Computed values

r²SCAN run on Nd2RhAg intermetallic (space group P2_1/m) finished: density ρ = 8.37 g/cm3, energy relative to competing phases = -7 meV/atom, total DOS at the Fermi energy = 0.69 per eV per atom